First-principles data

| formula | space group | system | functional | remark | surface energy σ [J/m2] | measured |
|---|---|---|---|---|---|---|
| zincblende gallium arsenide | F-43m | (110) slab, film thickness 6.0 Å | revTPSS | doubtful: it includes the strain energy of another functional's geometry | 0.65 | surface energy = 0.73 J/m² (single crystal, (110) face, indentation bend fracture) |
| Sn2Si3C2Ge3 | R3m | (11-20) slab, film thickness 3.7 Å | DFT-PBEsol | - | 0.53 | - |
| In2AlSb2As | P3m1 | (11-20) surface, 6.6 Å film | DFT-PBE | doubtful: it includes the strain energy of another functional's geometry | 0.47 | - |
| h-TiAl2 | - | (100) slab, film thickness 5.9 Å | DFT-r2SCAN | - | 1.87 | - |
| ruthenium silicide (Ru5Si3) | Pbam | (100) slab, film thickness 13.0 Å | DFT (LDA) | - | 2.89 | - |
| CrB4 | Pnnm | (010) surface, 5.4 Å film | DFT (LDA) | doubtful: it includes the strain energy of another functional's geometry | 4.70 | - |
| tin lead germanide (SnPb2Ge3) | I-4m2 | (100) slab, film thickness 6.7 Å | PET-OMat-S (machine-learned potential) | - | 0.48 | - |
| Ir2SbAsS2 | P2_1 | (001) slab, film thickness 17.7 Å | DFT-PBEsol | - | 1.41 | - |
| Mn-Co-Al compound MnCoAl2 | P4/mmm | (110) slab, film thickness 4.0 Å | DFT-r2SCAN | doubtful: it includes the strain energy of another functional's geometry | 2.01 | - |
| LiNiO2 (lithium nickel oxide) | I4_1/amd | (001) slab, film thickness 4.2 Å | DFT-PBE | - | 1.14 | - |
| Pt2Al3 | P-3m1 | (10-10) surface, 3.6 Å film | vdW-DF-cx | doubtful: it includes the strain energy of another functional's geometry | 2.29 | - |
| fcc rhodium | - | (110) slab, film thickness 13.4 Å | PET-OMAD-S (machine-learned potential) | - | 2.66 | - |